formula, case, method, remark, indium 3d core-level binding energy minus its mean value in the film without defects [eV]
amorphous InGaZnO4 generated with a cooling rate of 3 K/ps, "In atom (neighbours O at 2.13, 2.13, 2.22 and 2.28 Å; H at 1.77 Å; nearest metal Zn at 3.19 Å; 1.77 Å from the defect) at an O vacancy holding one H (charge -1; as H on metal; the missing O was bonded to 1 In, 1 Ga and 2 Zn; nearest metals Ga at 1.7 Å, Zn at 1.9 Å, In at 2.4 Å, Zn at 2.5 Å and Ga at 3.5 Å)", HSE06 ΔSCF on r2SCAN geometries, "not checked against measurements; a learned potential made the glass; it may ionize in a larger cell; metals trap two of the electrons, and in HSE06 such forms are almost never as stable as charge +1; without the cell's charged background, about 0.2 eV higher per unit of positive charge", -0.24